First-principles data

Within r2SCAN, AgCrO3F (C2/m) is found to have a formation energy per atom of -1.6 eV atom⁻¹.
VP4O12 (C2/c) was studied in r²SCAN+U, where its formation energy per atom equals -2.3 eV atom⁻¹.
Rb2TlNpBr6 (P21/c) was studied in r²SCAN+U, where its formation energy per atom equals -1.8 eV atom⁻¹.
Y10Bi3Sb3 (No. 189) was studied in r²SCAN+rVV10, where its formation energy per atom equals -1.0 eV atom⁻¹.
C9H11O3N (No. 1) was studied in r²SCAN+rVV10, where its formation energy per atom equals -0.3 eV atom⁻¹.
Mg2Pd4Sn3 (No. 12) was studied in r2SCAN, where its formation energy per atom equals -0.6 eV atom⁻¹.
Within r2SCAN, Ti4InC2 (No. 166) is found to have a formation energy per atom of -0.7 eV atom⁻¹.
Y5BiTe4 (No. 71) was studied in r²SCAN+rVV10, where its formation energy per atom equals -1.5 eV atom⁻¹.